DFT results

Q: What does r²SCAN+D3(BJ) give for trigonal Zr2Sn2S5Se3 (P3m1)?
A: The cell volume per atom is 23.9 Å^3/atom.

Task: estimate the rev-vdW-DF2 result for trigonal Sn2Ta2SSe7 (P3m1).
Answer: near-Fermi-level density of states (DOS, window half-width ≈ 0.4 eV) 0.363 states/eV per atom

Task: estimate the OFR2 result for orthorhombic MnRhPtNi (Pmmm) (remark: doubtful: it includes the strain energy of another functional's geometry).
Answer: formation energy -0.23 eV per atom

Q: What does DFT (r2SCAN) give for monoclinic Cu2HgSnS4 (C2)?
A: The relative energy E_rel (reference: I-42m ordering) is 3.790 meV/atom.

Task: estimate the DFT (PBEsol) result for CsAsCl6 (F-43m) (on the lattice of CsVCl6).
Answer: Hill shear modulus 2.72 GPa, VRH-averaged elastic modulus E 7.28 GPa, elastic stiffness coefficient c11 9.56 GPa, elastic stiffness coefficient c12 6.65 GPa and elastic stiffness coefficient c44 4.11 GPa

Task: estimate the MACE-MPA-0+D3(BJ) (machine-learned potential) result for ferroelectric thiourea (thiocarbamide).
Answer: cell volume per atom 10.7 Å^3/atom

Task: estimate the hybrid DFT (HSE06) result for monoclinic Pd8Ga2Bi (C2/m).
Answer: theoretical Eg 0.00 eV

Q: What does DFT (PBEsol) give for tetragonal BaSr2Ti3O9 (P4/mmm) ((100)-plane biaxial strain: +1%, cell clamped out of plane)?
A: The theoretical lowest direct bandgap is 2.048 eV.

Q: What does DFT-LDA give for In2NP (P3m1) (P3m1 order with 50% unlike pairs)?
A: The theoretical Eg is 0.00 eV.

Task: estimate the DFT (r2SCAN) result for monoclinic GaAlN2 (Cm).
Answer: hole effective mass (harmonic mean over directions) 0.649 m_0

Task: estimate the DFT (r2SCAN) result for tetragonal Li2MgSnTe4 (I-4) (remark: doubtful).
Answer: average electron effective mass 0.61 m_0

Q: What does DFT (PBEsol) give for Tl3AsS3 (R3m) (+1.6% biaxial strain in the (0001) plane)?
A: The elastic strain energy is 1.141 meV/atom and the mean in-plane stress σ∥ (positive = tensile) is 0.445 GPa.